Computed values

Task: estimate the DFT-PBEsol result for an As atom occupying a Ge lattice site (As_Ge) (next to 1 Si and 3 Sn) in trigonal Ge₄SiSn (space group P3m1) (site fraction 1/16) (remark: doubtful).
Answer: substitution energy 0.02 eV

Task: estimate the SOGGA result for an Au atom occupying a Cu lattice site (Au_Cu) (site 2 of 2) in tetragonal intermetallic Cu₃In (space group I4/mmm) (site fraction 1/24) (remark: doubtful: it includes the strain energy of another functional's geometry).
Answer: substitution energy -0.18 eV

Q: What does DFT-PBEsol give for a Sn atom occupying a Sb lattice site (Sn_Sb) in trigonal BeHSbSr (space group P3m1) (site fraction 1/9) (remark: doubtful)?
A: The substitution energy is 1.49 eV.

Task: estimate the DFT-HSE06 result for Sr substituting for Eu in EuIrAl4Si2 (space group P4/mmm) (1 in 4).
Answer: substitution energy 0.33 eV

Q: What does optB88-vdW give for a Cl atom occupying a S lattice site (Cl_S) (site 4 of 6) in monoclinic S₆Sb₃Sc (space group P2₁/m) (site fraction 1/24) (remark: doubtful: it includes the strain energy of another functional's geometry)?
A: The substitution energy is -0.17 eV.

Q: What does DFT-r2SCAN give for a Zn atom occupying a Li lattice site (Zn_Li) in hexagonal lithium barium copper phosphide (LiBa₂CuP₂) (space group P-6m2) (site fraction 1/4)?
A: The substitution energy is 0.64 eV.

Task: estimate the r²SCAN-L result for a W atom occupying a Ti lattice site (W_Ti) in CGaTi₂ MAX phase (site fraction 1/16) (remark: doubtful: it includes the strain energy of another functional's geometry).
Answer: substitution energy 0.92 eV

Task: estimate the PBEsol+D3(BJ) result for a S atom occupying an As lattice site (S_As) in beta-diarsenic tritelluride (space group R-3m) (site fraction 1/14) (remark: doubtful: it includes the strain energy of another functional's geometry).
Answer: substitution energy 1.13 eV

Task: estimate the PET-OMAD-S (machine-learned potential) result for a Sn atom occupying a C lattice site (Sn_C) in orthorhombic CGe₂Si₃ (space group C222₁) (site fraction 1/4).
Answer: substitution energy 1.17 eV

Task: estimate the DFT-HSE06 result for an In atom occupying a Ga lattice site (In_Ga) (next to 2 As, 1 P and 1 Sb) in monoclinic As₃Ga₆PSb₂ (space group C2) (site fraction 1/24).
Answer: substitution energy 0.27 eV

Q: What does r²SCAN+D3(BJ)-ATM give for an Ir atom occupying a Pt lattice site (Ir_Pt) (next to 12 Pt) in rhombohedral intermetallic RhPt₄ (space group R-3m) (site fraction 1/28)?
A: The substitution energy is 0.31 eV.

Q: What does DFT-HSE06 give for a Co atom occupying a Pd lattice site (Co_Pd) in pyrite-type palladium dinitride (space group Pa-3) (site fraction 1/16) (remark: doubtful: it includes the strain energy of another functional's geometry)?
A: The substitution energy is 0.52 eV.

Task: estimate the DFT-PBEsol result for Rb substituting for Cs in Cs2NaErF6 (space group I4/mmm) (1 in 6) (remark: not the ground state; doubtful: the cells may be in different spin or electronic states, so their differences needn't come from the stated change).
Answer: substitution energy -0.57 eV

Task: estimate the DFT-PBEsol result for Ag substituting for Te (site 2 of 5) in Ga7Te10 (space group R32) (1 in 20) (remark: doubtful).
Answer: substitution energy 1.65 eV

Q: What does MACE-MPA-0 (machine-learned potential) give for a Zn atom occupying a Pd lattice site (Zn_Pd) (site 1 of 2) in tetragonal intermetallic Pd₃Au₁₂In (space group P4/mmm) (site fraction 1/6)?
A: The substitution energy is -0.24 eV.

Task: estimate the DFT (LDA) result for a Pb atom occupying a Si lattice site (Pb_Si) (site 6 of 9) in monoclinic C₂Ge₅Si₉ (space group Cm) (site fraction 1/27) (remark: doubtful: it includes the strain energy of another functional's geometry).
Answer: substitution energy 1.65 eV

Task: estimate the PET-OMat-S (machine-learned potential) result for Ca substituting for La in La4Rh (space group I41/amd) (1 in 24).
Answer: substitution energy 0.16 eV

Task: estimate the PET-OMat-S (machine-learned potential) result for a Ti atom occupying a Zr lattice site (Ti_Zr) in tetragonal intermetallic Zr₂Pd₉Cu (space group P4/mmm) (site fraction 1/4).
Answer: substitution energy 0.77 eV

Q: What does SG4 give for a W atom occupying a vanadium lattice site (W_V) in monoclinic intermetallic VPt₄ (space group C2/m) (site fraction 1/6) (remark: doubtful: it includes the strain energy of another functional's geometry)?
A: The substitution energy is 0.49 eV.

Q: What does DFT (LDA) give for a Br atom occupying a Se lattice site (Br_Se) in triclinic P₃Se₂TeY₆ (space group P-1) (site fraction 1/6) (remark: doubtful: it includes the strain energy of another functional's geometry)?
A: The substitution energy is 0.69 eV.

Task: estimate the DFT-HSE06 result for a Ca atom occupying a Sc lattice site (Ca_Sc) (8-fold site) in hexagonal scandium silicide (Sc₅Si₃) (space group P6₃/mcm) (site fraction 1/30).
Answer: substitution energy 1.39 eV

Q: What does r²SCAN+rVV10 give for a Zn atom occupying a Sn lattice site (Zn_Sn) in 4H-stannic sulfide (site fraction 1/8)?
A: The substitution energy is 2.23 eV.

Q: What does DFT-PBEsol give for a Zn atom occupying a Sn lattice site (Zn_Sn) in tetragonal intermetallic TiRuIrSn (space group I-4m2) (site fraction 1/8)?
A: The substitution energy is 0.03 eV.

Q: What does PET-OMat-S (machine-learned potential) give for a Ru atom occupying a Rh lattice site (Ru_Rh) in cubic intermetallic V₇Rh (space group Im-3m) (site fraction 1/4)?
A: The substitution energy is 0.03 eV.